First-principles data

Calculations on Cd on the Ga site (Cd(Ga)) (site 2 of 2) in ordered In0.6Ga0.4As0.2Sb0.8 (C2) (1/6 substitution) with HSE06 hybrid DFT yield a calculated electronic gap between occupied and empty levels of 0.000 eV.

Calculations on CdSnPAs (I212121) with OFR2 yield a calculated electronic gap between occupied and empty levels of 0.098 eV.